SevenNet-0 (machine-learned potential) predicts that Cs3SO4Br [P-43m] (remark: without LO-TO splitting) has a highest Γ-point phonon frequency of 975 cm⁻¹.
HISS predicts that TaPd [P4/nmm] has a min. optical phonon freq. at Γ (imag. as negative) of 143.2 cm⁻¹.